polar orthorhombic (Pca21) Hf0.5Zr0.5O2 with Tm on 6.25% of the cation sites and compensating vacancies on 1.56% of the O sites, stress-free, one quasi-random Hf15Zr15Tm2O63 cell by r2SCAN+rVV10 => mean qB(Tm) 2.20 e, mean qB(Hf) 2.73 e, mean qB(Zr) 2.69 e, mean qB(O) -1.36 e